- Sc3PtZn2 [P-3m1, trigonal]: r²SCAN+D3(BJ)-ATM volume 17.8 Å³ per atom